Calculated properties

## GaGeIn2La6 (F222, orthorhombic)
DFT-LDA results
remark: doubtful: the cell and its end members may not have kept one structure
E_mix (ref. La3InGa and La3InGe, both Fmmm): -2.458 meV per atom